Computed values

BaCa6 (R-3), (10-10) surface, 9.5 Å film | r²SCAN | density of states within about 0.2 eV of the Fermi level: 1.507 states/eV per atom
AlZn₃Sc₄ (R3̄m) | vdW-DF-C09 | density of states within about 0.2 eV of the Fermi level: 0.799 states/eV per atom
(100)-oriented Al₈In surface (I4/mmm), 17.6 Å thick film | HSE06 | density of states within about 0.2 eV of the Fermi level: 0.365 states/eV per atom
Cu₂Sb₂S₅ (C2/m), sheet, thickness of 2 layers | PBEsol+D3 | density of states within about 0.2 eV of the Fermi level: 0.560 states/eV per atom